gaseous AlH(CH3)(PH2) by ωB97X-D3(BJ) -> dipole moment 1.34 D
amorphous SiO₂ surface carrying 4.1 × 10¹⁴ OH/cm², band of the Si-O stretch of OH bonded to Si (the lower in wavenumber of 2 such; one mode per cell) at the reacting site before the step O-H* + O-Si(nPr)Cl2* → (O)2Si(nPr)Cl* + HCl (earlier: Si(nPr)Cl3 binds at O-H and loses Cl as HCl), cell area 1.5 nm² by rev-vdW-DF2 (remark: such values missed their lab check in r2SCAN+rVV10; one small patch, and a learned potential made the glass) -> ν̃_harm 903 cm^-1
dication [Cd(C₃H₄N₂)₂(H₂O)₄]²⁺ in water, octahedral, singlet, ligand bound by 2 ring N, protonated at ring N ×2; ligand, in any protonation state: imidazole by B3LYP-D4/C-PCM with no outer waters -> distance from the most positive H to its bonded O atom 0.971 Å, zero-point energy 631.4 kJ mol⁻¹, number of atoms coordinated to Cd 6
transition state in the aqueous cleavage of the Hf-O bond of Hf(OSiH3)2(OH)-OSiH3 (a cluster model of a silicate of Hf) by water, 3 further explicit waters, in pure water, hydrolysis; at this point: Hf-O breaks by B3LYP-D4/C-PCM -> distance between the central Hf and the leaving O 3.371 Å, imaginary frequency (absolute value) 50 cm^-1
V_O in a-Ga-Zn-O (Ga:Zn = 5:1), independent structural model 1 with 174 atoms by HISS + transition-state theory with r2SCAN prefactors (remark: a learned potential made the glass; not checked against measurements; corrected for the glass's own relaxation; a lower path may be missing) -> common logarithm of the pre-exponential diffusion constant D₀ in cm² s⁻¹, charge state +2, 100 to 400 °C -1.6
AlHF* → AlF* + H* on the Al-terminated NiAl(100) surface by rev-vdW-DF2 (remark: this method puts whole depositions too far uphill) -> ΔE of reaction with adsorbates at infinite separation -0.28 eV
homogeneous gas reaction in which Rh(CH₃)F₅ and Al(CH₃)₃ swap ligands to yield Rh(CH₃)₂F₄ and Al(CH₃)₂F by PBE0-D3(BJ)//ωB97X-D3(BJ) (remark: not checked against measurements; a species has a lower, rearranged form; a species is a high-lying quartet, not what would really form) -> ΔH of reaction at 298 K -359.2 kJ mol⁻¹
monoclinic hafnium dioxide (P2₁/c), substitutional Lu impurity at the Hf site complexed with a substitutional Nb impurity at the Hf site (Lu_Hf–Nb_Hf), charge +1, spin 1/2, about C1 symmetry, nucleus: Hf with 7 O at 2.03 to 2.29 Å, 2.14 Å from the atom with the most spin by r2SCAN on HSE06 geometries -> Voronoi atomic spin population ρ -0.014 electrons
trigonal V₂N (divanadium nitride) (P3̄1m), interstitial Ge (Geᵢ) by r²SCAN -> q_Bader(Ge) -1.15 e, atomic magnetic moment of germanium 0 μ_B, V_rel 18.2 Å^3, shortest Ge-V interatomic distance 2.26 Å
regular As-As bond with added H and F near the interface of Al2O3 on As-terminated In0.5Ga0.5As(001), at a depth of 1.2 Å in In₀.₅Ga₀.₅As, measured from interface 1 between its upper As-terminated (001) face and Al₂O₃ by HISS (remark: one site in one model; shallow levels aren't counted; includes a wider rearrangement of the stack) -> stable charge from the valence band maximum to the conduction band minimum of In₀.₅Ga₀.₅As 0.00 e
As at a Σ = 7 (321)[1̄11] symmetric tilt boundary in BCC Mo, one solute per 0.93 nm² of boundary area by PBEsol (remark: only its sign in r2SCAN was checked against measurements) -> change in ideal work of separation per segregant atom, Rice-Wang thermodynamic model, segregant at its most favourable site on either fracture surface (negative if embrittling) -1.64 eV
β-trisilicon tetranitride, substitutional C impurity at the Si site complexed with a vacancy on the N sublattice (C_Si–V_N), 3-fold Si-coordinated N site, mean distance 1.73 Å, total magnetic moment 1 μB for q = +2 and 0 μB for q = +1 by HSE06 (remark: one charge is never the lowest (negative U)) -> charge-state transition level (+/2+) referenced to the VBM 0.36 eV, charge-state transition level (+/2+) under the CBM 5.40 eV